Computed values

formula; system; method; remark; fraction of reflected electrons with conserved in-plane wavevector; fraction of electrons undergoing interband reflection
hcp Ru(0001) with a thin melt-quenched Si3N4 overlayer; 48 atoms/nm² layer, averaged over 2 samples, 101 Å² surface cell; r2SCAN; "not checked against measurements; a learned potential made the layer"; 0.23; 0.60
hcp Ru(11-20) after random deposition of 7.5 F atoms per nm² and a subsequent anneal; mean over 2 configurations, 80 Å² surface unit cell; r2SCAN; not checked against measurements; 0.63; 0.51
(110) face of NiAl in the CsCl structure carrying 0.5 monolayer of its constituent atoms distributed randomly over lattice sites; mean over 2 configurations, 93 Å² surface unit cell; r2SCAN; not checked against measurements; 0.29; 0.14
D019 Al3Y(0001) with one adsorbed O atom per cell; 137 Å² surface cell; r2SCAN; "not checked against measurements; includes a change of the whole surface's reconstruction"; 0.58; 0.34